Calculated properties

According to r2SCAN on r2SCAN+rVV10 geometries, an Al atom (bonded to 3 F, and to O of the surface) of intact adsorbed AlF3 on hydroxylated α-Al2O3(0001), with 15.3 bridging OH per nm² (coverage 0.73 per nm²) has a ground-state Bader charge of Al of 2.51 e, an atoms-in-molecules (AIM) charge on Al with the core vacancy present and its charge counted of 3.06 e and a ΔN_Bader of the adsorbate (core-hole state minus ground state, overestimates charge transfer) of 0.19.
At the PBE0-D3(BJ)//ωB97X-D3(BJ) level, gaseous SiOF2 (name: difluorooxosilicon) (remark: not checked against measurements) shows a vertical electron affinity of 0.60 eV, an adiabatic electron affinity E_ea of 1.66 eV and an E(neutral) − E(anion) at the anion's equilibrium geometry of 2.90 eV.
According to ωB97X-D3(BJ), gaseous MoCl5(NHMe)⁺ (doublet, cation of: pentachloro(methylamido)molybdenum) (remark: the ion is at best metastable) has a shortest central atom–ligand distance d(Mo–Cl) of 2.170 Å, a center-to-ligand d_max(Mo–Cl) of 2.241 Å, a Mo–N interatomic distance of 2.223 Å, a θ_min(Cl–Mo–Cl) of 88 deg, a widest Cl–Mo–Cl angle of 162 deg and a narrowest Cl–Mo–N angle of 80 deg.
According to RPBE ΔSCF on r2SCAN+rVV10 geometries, an F atom (bonded to Ir of the surface; one of 2 alike) of reacted XeF2 (split into Xe (on Ir) and 2 × F (on Ir)) on clean Ir(111) (surface coverage 0.98 nm⁻²) (remark: its lab check passed, but had no case like this; other products may be lower) has a F 1s core-level binding energy relative to E_F (calibrated against one experimental peak) of 681.96 eV.